Simulation summary

compound	symmetry	system	method	remark	E_surf [J m-2]
Ba3Ca	P-6m2	(11-20) surface, 6.3 Å film	LDA	doubtful: it includes the strain energy of another functional's geometry	0.4